- In-Ga-Zn oxide (amorphous, 3:1:1 metal atomic ratio), O atom (bonded to 1 In, 1 Ga and 2 Zn; 3.56 Å from the defect) at an O vacancy (charge +2; the missing O was bonded to 2 In and 2 Zn; nearest metals In at 2.0 Å, In at 2.2 Å, Zn at 2.6 Å, Zn at 2.9 Å and Zn at 3.1 Å): HSE06 on r2SCAN geometries (remark: such values missed their lab check; a learned potential made the glass; includes a lasting rearrangement of the glass) electric quadrupole coupling constant C_Q of the O-17 nucleus 3.04 MHz
- amorphous indium-gallium oxide (3:1 In:Ga), O atom (bonded to 3 In and 1 Ga; 2.91 Å from the defect) (the higher in coupling of 2 such) at an O vacancy holding one H (charge +1; as H on metal; the missing O was bonded to 4 In; nearest metals In at 2.2 Å, In at 2.4 Å, In at 2.6 Å, In at 2.7 Å and Ga at 2.9 Å): LAK on r2SCAN geometries (remark: such values missed their lab check; a learned potential made the glass) electric quadrupole coupling constant C_Q of the O-17 nucleus 2.74 MHz
- amorphous InGaZnO4 (cooled at 270 K/ps), O atom (bonded to 1 In, 1 Ga and 1 Zn; 2.16 Å from the defect) at an O vacancy with one H 2.1 Å away (charge -1; as H on metal; the missing O was bonded to 1 Ga and 3 Zn; the metals nearest to the vacant site are Ga at 1.7 Å, Zn at 1.8 Å, Zn at 2.0 Å, Zn at 2.6 Å and Zn at 2.7 Å): DFT (r2SCAN) (remark: such values missed their lab check; a learned potential made the glass; it may ionize in a larger cell; metals trap two of the electrons, and in HSE06 such forms are almost never as stable as charge +1; includes a lasting rearrangement of the glass) electric quadrupole coupling constant C_Q of the O-17 nucleus 5.49 MHz, electric field gradient asymmetry parameter 0.70
- amorphous indium-gallium oxide (2:1 In:Ga), O atom (bonded to 3 In and 1 Ga; 2.67 Å from the defect) at an O vacancy (charge 0; the missing O was bonded to 4 In; nearest metals In at 1.8 Å, In at 1.9 Å, In at 2.4 Å, In at 2.5 Å and Ga at 3.5 Å): DFT (r2SCAN) (remark: such values missed their lab check; a learned potential made the glass) electric quadrupole coupling constant C_Q of the O-17 nucleus 2.21 MHz, electric field gradient asymmetry parameter 0.81
- amorphous gallium-zinc oxide (5:1 Ga:Zn), O atom (bonded to 2 Ga and 1 Zn; 3.22 Å from the defect) at an O vacancy with one H 3.9 Å away (charge +1; as H on metal; the missing O was bonded to 3 Ga; the metals nearest to the vacant site are Ga at 1.8 Å, Ga at 2.1 Å, Ga at 2.4 Å, Ga at 2.9 Å and Ga at 3.2 Å): HSE06 on r2SCAN geometries (remark: such values missed their lab check; a learned potential made the glass) electric quadrupole coupling constant C_Q of the O-17 nucleus 2.92 MHz
- In-Ga-Zn oxide (amorphous, 1:4:1 metal atomic ratio), O atom (bonded to 2 Ga and 1 Zn; 2.89 Å from the defect) at an O vacancy (charge 0; the missing O was bonded to 3 Ga; nearest metals Ga at 1.5 Å, Ga at 1.7 Å, Ga at 2.5 Å, Ga at 3.3 Å and Ga at 3.5 Å): LAK on r2SCAN geometries (remark: such values missed their lab check; a learned potential made the glass) electric quadrupole coupling constant C_Q of the O-17 nucleus 4.01 MHz
- amorphous In-Ga oxide (In:Ga = 1:5), O atom (bonded to 3 Ga; 3.64 Å from the defect) at interstitial H (charge +1; as a hydroxyl; nearest metals Ga at 2.3 Å, Ga at 2.5 Å, Ga at 2.6 Å, Ga at 3.0 Å and Ga at 3.2 Å): LAK on r2SCAN geometries (remark: such values missed their lab check; a learned potential made the glass) electric quadrupole coupling constant C_Q of the O-17 nucleus 5.75 MHz
- amorphous indium-zinc oxide (2:1 In:Zn), O atom (bonded to 1 In and 3 Zn; 3.87 Å from the defect) at interstitial H (charge -1; as a hydroxyl; nearest metals Zn at 2.5 Å, In at 2.5 Å, Zn at 2.5 Å, In at 2.9 Å and Zn at 3.1 Å): LAK on r2SCAN geometries (remark: such values missed their lab check; a learned potential made the glass; it may ionize in a larger cell; metals trap two of the electrons, and in HSE06 such forms are almost never as stable as charge +1) electric quadrupole coupling constant C_Q of the O-17 nucleus 1.82 MHz